Simulation summary

Within RPBE ΔSCF on r²SCAN+rVV10 geometries, a C atom (in C5H5Co; bonded to H, 2 C and Co; one of 5 alike) of the adsorbed product of the step Co(C5H5)(CO)* → Co(C5H5)* + CO* (earlier: CoCp(CO)2 dissociates at its bond to CO) on clean (111) surface of rhodium (surface concentration Γ = 1.01 nm⁻²) (remark: its lab check passed, but had no case like this; may be in another magnetic state; the product may have lower forms) is found to have a C 1s BE (vs. E$_F$, one-point calibration to experiment) of 283.95 eV.
Within PBE0-D3(BJ)//ωB97X-D3(BJ), the gas-phase dissociative ionization e⁻ + Co(acac)(C2H4) → Co(acac) + C2H4⁺ + 2 e⁻ (acac: acetylacetonato) (remark: not checked against measurements) is found to have an E$_{th}$ (thermochemical, 0 K) of 11.99 eV.
Within r2SCAN meta-GGA, an In atom (bonded to 5 O at 2.06 to 2.20 Å) in amorphous 5:1:3 indium-gallium-zinc oxide (pristine structure from quench run 5) (remark: such values missed their lab check, which had only other elements; a learned potential made the glass) is found to have a nuclear quadrupole interaction constant C_Q(¹¹⁵In) of 300 MHz and an EFG asymmetry parameter η of 0.74.
SnS2 (P-3m1) (1T polytype, in shear on (0001) along [-1100], other stresses relaxed) was studied in rev-vdW-DF2 (remark: not checked against measurements; the indices depend on the axes' setting, which may be turned 180° about c from the usual one), where its engineering shear strain γ$_m$ corresponding to the stress maximum equals 12.2 %.